Calculated properties

Formula  Symmetry  System  Method  Remark  Shortest Ti–Se bond length, q = +4 [Å]  Shortest Ti–Se bond length, q = +3 [Å]  Shortest Ti–As bond length, q = +2 [Å]
As2Se3  C2/m  interstitial Ti  r2SCAN+rVV10  the guest may have taken a host atom's site; this charge state isn't settled  2.53  2.60  2.56